{"formula": "O interstitial in amorphous InGaZnO4 (cooling rate 3 K/ps)", "case": "charge -2, as an oxide ion, with O bonded to Ga at 1.94 Å, Zn at 2.01 Å, Zn at 2.05 Å, Zn at 2.13 Å", "xc": "DFT (r2SCAN)", "remark": "a learned potential made the glass", "maximum harmonic wavenumber ν̃_max of the defect atoms, host held fixed [cm^-1]": 509, "Bader partial charge on that oxygen [e]": -1.30}